Simulation summary

Ba3SrTa2O9 (P-3m1) (+1.6% equibiaxial strain in (11-20)) was studied in DFT-PBEsol, where its theoretical electronic band gap equals 3.45 eV. An isolated sheet of Ga2SeTe2 (lattice fixed to that of Sc2SeTe2) was studied in hybrid DFT (HSE06), where its theoretical electronic band gap equals 0.00 eV. SbFeO2F2 (C2/c) (+2% equibiaxial strain in (100)) was studied in hybrid DFT (HSE06), where its theoretical electronic band gap equals 2.28 eV. Within HSE06@PBE, Sn4Se5S3 (Cm) (-0.5% uniaxial strain along [100]) is found to have a theoretical electronic band gap of 1.04 eV. Within HSE06@PBE, RuAl3 (P42/mnm) (lattice fixed to that of RuIn3) is found to have a theoretical electronic band gap of 0.83 eV. Within DFT-PBEsol, Ba3ZrHf2O9 (P-3m1) (lattice fixed to that of Ba3ZrTi2O9) is found to have a theoretical electronic band gap of 3.49 eV. Within DFT (LDA), ScV2CoH6 (Amm2) is found to have a theoretical electronic band gap of 0.00 eV. Within DFT-PBE, Li6Mg5Al (P3m1) is found to have a theoretical electronic band gap of 0.00 eV. TiSSe (P-3m1) (ε_[1-100] = +2%, uniaxial) was studied in PBE+D3(BJ), where its theoretical electronic band gap equals 0.00 eV. Within GW (G0W0 from PBE), CsRbF2 (P4/mmm) is found to have a theoretical electronic band gap of 8.28 eV. Within rSCAN, fluorite-type GeO2 is found to have a theoretical electronic band gap of 0.00 eV. When GeO2 (rutile, P42/mnm) is measured, the band gap is 4.68 eV. Within hybrid DFT (HSE06), beta-AgAlO2 (P = 8 GPa) is found to have a theoretical electronic band gap of 2.48 eV. Experimentally, AgAlO2 (orthorhombic β, Pna21) at ambient pressure has a band gap of 2.95 eV. β-NaS was studied in HSE06@PBE, where its theoretical electronic band gap equals 2.30 eV. Within DFT (r2SCAN), HfTiSi3Ge (Cm) is found to have a theoretical electronic band gap of 0.00 eV. Within DFT-PBE, cubic perovskite LiTaO3 is found to have a theoretical electronic band gap of 2.37 eV. Measurements on LiTaO3 (R3c) find a band gap of 4.7 eV. ZnRuP2 (R3m) was studied in MS2, where its theoretical electronic band gap equals 0.00 eV.